First-principles data

1. gas-phase dissociative electron attachment e⁻ + WEtCl5 → WEtCl4 + Cl⁻: r²SCAN-D4//ωB97X-D3(BJ) (remark: not checked against measurements) thermochemical threshold energy at 0 K -1.37 eV
2. loss of one H atom from adsorbed Co(CH2CHCH2) to the Co(0001) surface, leaving Co(CH2CHCH)* and H*: harmonic transition-state theory on RPBE//rev-vdW-DF2 log10 of the forward rate constant in s⁻¹ (200 °C) 7.0, log10 of the forward rate constant in s⁻¹ (300 °C) 8.1, log10 of the forward rate constant in s⁻¹ (400 °C) 8.9, log10 of the backward rate constant in s⁻¹ (300 °C, per site at unit coverages) 8.7